## Pt2VTa5 (space group P-4m2), Ni-on-Pt substitution (Ni_Pt), on 1 of 8 sublattice sites
r²SCAN results
lattice parameter a: 5.124 Å
lattice parameter c: 5.060 Å
average of the 12 shortest interatomic distances from the doping site: 2.812 Å
ΔV_atom/V_atom: -0.760 %

## TiPSe, film, in (001) orientation,, approximately 12 Å thick, indexed in the unit cell of the ordered structure
LDA results
vacuum work function: 5.23 eV

## ThZr2O6 (space group C2/m)
r²SCAN results
calculated density: 6.402 g/cm3
mean nearest-neighbour distance: 2.068 Å
lattice parameter a: 10.69 Å
cell parameter along the b axis: 3.953 Å
lattice parameter c: 7.244 Å
cell angle beta (conventional cell): 120.1 degrees

## W6NbTa5 (space group Immm), (001) facet, t_film = 13.6 Å
PBEsol results
vacuum work function: 4.83 eV

## AlGaScP3 (space group C222)
r2SCAN+rVV10 results
remark: doubtful: it includes the strain energy of another functional's geometry
formation energy per atom: -0.71 eV per atom

## Cu5Ni4Co (space group C2/m), (110) facet, t_film = 10.1 Å
PBEsol results
magnetic moment per atom: 0.35 μ_B/atom

## 3R-CuScO2, Ca-on-Sc substitution (Ca_Sc), on 1 of 7 sublattice sites
HSE06 results
remark: doubtful: it includes the strain energy of another functional's geometry
substitution energy E_sub: 3.47 eV

## gallium antimonide (space group R-3m), (10-11) facet, t_film = 11.1 Å
r2SCAN+SOC results
N(E) within ~0.2 eV of EF: 0.399 states/eV per atom

## PdAu4Ag4 (space group I4/mmm), (001) surface, 8.0 Å film
optPBE-vdW results
remark: doubtful: it includes the strain energy of another functional's geometry
γ_surf: 1.07 J/m²

## K4AgCl5 (space group I4), (110) surface, 13.5 Å film
LDA results
E_vac − E_CBM: 1.97 eV

## Hf11ZrFe2Ni2 (space group Amm2)
r²SCAN results
remark: doubtful: it includes the strain energy of another functional's geometry
formation energy referenced to the I4/mmm phases of Hf6FeNi and Zr6FeNi: -1.68 meV atom⁻¹

## Al2In2PSb3 (space group P-4m2), neutral vacant P site (Va_P), pure-element reservoirs, 32-atom supercell
PBEsol+D3 results
remark: doubtful: it includes the strain energy of another functional's geometry
formation enthalpy: 2.30 eV

## Mn2YB2 (space group I4/mmm), neutral manganese on the yttrium site, supercell size: 25 atoms
LDA results
N(E) within ~0.4 eV of EF: 0.676 states/eV per atom
spin polarization near the Fermi level: 3.02 %
total spin moment per cell: 20.67 μB
maximum local spin moment: 4.301 μB

## InScN2 (space group P1), neutral native Sc interstitial (Sc_i), cell size N_atoms = 24
PBEsol results
remark: doubtful: it relaxed to a cell whose proportions differ from the given one's by over 8%
calculated largest gap near EF: 1.365 eV
calculated E_LUMO − E_HOMO: 0.000 eV

## NiBa2Ge (space group R3m), (11-20) facet, t_film = 6.4 Å
WC results
vacuum work function: 1.56 eV

## ScY4S5 (space group I4/mmm), neutral vacant S site (Va_S) (next to 6 Y), pure-element reservoirs, 50-atom supercell
r2SCAN+SOC results
remark: doubtful: it includes the strain energy of another functional's geometry
formation enthalpy: 4.44 eV

## Ga7Fe5Zr (space group Cm), neutral Zr-on-Fe antisite defect (Zr_Fe) (next to 4 Fe and 6 Ga), pure-element reservoirs, 26-atom supercell
SevenNet-0 (machine-learned potential) results
formation enthalpy: 0.24 eV

## Hg3MgCa2O6 (space group C2/m)
HSE06 results
remark: doubtful
electron band mass: 0.64 m_0

## Cr6HfP4 (space group P-6m2), Sb-on-P substitution (Sb_P) (6-fold site), on 1 of 12 sublattice sites
r²SCAN results
remark: doubtful
N(E) within ~0.4 eV of EF: 0.586 states/eV per atom
spin polarization near the Fermi level: -6.41 %
total spin moment per cell: 10.09 μB
maximum local spin moment: 2.679 μB

## SnGa8Fr6 (space group Cm), far configuration
HSE06 results
remark: doubtful: it includes the strain energy of another functional's geometry
pair interaction energy E_int (negative values indicate attraction): 0.093 eV

## ZrHf2Se6 (space group C2/m), two-dimensional crystal, 2 layers thick
r2SCAN+D3(BJ) results
ionization potential (IP): 5.90 eV

## Pt4S4Se3Te (space group Pm)
r2SCAN+D3(BJ) results
lattice parameter a: 6.377 Å
cell parameter along the b axis: 3.685 Å
lattice parameter c: 10.22 Å

## Zn2HgS2Se (space group R3m), (11-20) facet, t_film = 9.8 Å
HSE06 results
E_vac − E_CBM: 3.93 eV

## TiHf2NbC4 (space group R3m), (11-20) surface, 4.8 Å film
HSEsol results
vacuum work function: 3.90 eV

## BiZr (space group P4/nmm), neutral native Bi interstitial (Bi_i), cell size N_atoms = 32
PBEsol results
N(E) within ~0.4 eV of EF: 0.649 states/eV per atom

## GaHf5Sb3 (space group P63/mcm), Ge-on-Ga substitution (Ge_Ga), on 1 of 4 sublattice sites
r²SCAN results
lattice parameter a: 8.586 Å
lattice parameter c: 5.762 Å
average of the 8 shortest interatomic distances from the doping site: 2.755 Å
ΔV_atom/V_atom: 0.078 %

## Al8Pd6PtAgSr4 (space group I-42m)
PET-OMat-S (machine-learned potential) results
formation energy per atom: -0.72 eV per atom

## IrPd2Te6 (space group P-31m)
LDA results
N(E) within ~0.2 eV of EF: 0.436 states/eV per atom

## ZnMn2V (space group P4/mmm), (110) facet, t_film = 8.2 Å
PBEsol results
remark: doubtful
magnetic moment per atom: 0.92 μ_B/atom

## SnGa8 (space group I4/mmm)
WC results
N(E) within ~0.2 eV of EF: 0.385 states/eV per atom

## Rb4PbBr6 (space group R-3c), In substituting for Pb, 1 in 4
MGGAC results
total spin moment per cell: 1.011 μB
maximum local spin moment: 0.553 μB

## Ga7InP8 (space group R3m), Te-on-P substitution (Te_P) (site 3 of 8), on 1 of 24 sublattice sites
OFR2 results
remark: doubtful: it includes the strain energy of another functional's geometry
substitution energy E_sub: 1.55 eV